Computed values

Task: estimate the r2SCAN ΔSCF on HSE06 geometries result for a Si atom (bonded to 3 Si at 2.32 to 2.36 Å; 2.1 Å from the defect's centre; 4.6 Å into the Si from the interface) at a Si vacancy (charge -2; 3.4 Å into the Si from the interface) in a stack of SiO2 on Si(001) (model 3) (remark: atoms' shifts narrowly missed their lab check; one small model of the interface; the frozen core made Si's shifts 12% too large in test molecules; not converged with the cell's size).
Answer: Si 2p binding energy shift with respect to the average in the interior of defect-free silicon -1.32 eV